1. amorphous InGaZnO4, O atom (bonded to 1 In and 2 Ga; 1.79 Å from the defect) at interstitial H (charge +1; as a hydroxyl; nearest metals In at 2.4 Å, Zn at 2.5 Å, Zn at 2.6 Å, In at 2.6 Å and Ga at 2.7 Å): HSE06 on r²SCAN geometries (remark: such values missed their lab check; a learned potential made the glass) ¹⁷O quadrupolar coupling constant C_Q 5.74 MHz